| Compound | System | Method | Remark | Shortest distance from the molecule's Cl to the surface's Co [Å] | Shortest distance from the molecule's Hf to the surface's Co [Å] | Height of the precursor's Hf above the undisturbed layer's top heavy atom [Å] | Net Bader charge of the adsorbed molecule [e] |
|---|---|---|---|---|---|---|---|
| clean Co(0001) surface | HfCl4 adsorbed on a full inhibitor layer of trimethoxy(propyl)silane (bound by Si(nPr)(OMe)3 → SiC6H15O3* + ½ H2; 1.4 per nm²), 1.47 nm² cell | r²SCAN+rVV10 | the inhibitors move aside, over an unknown barrier | 2.47 | 2.38 | -2.5 | -0.60 |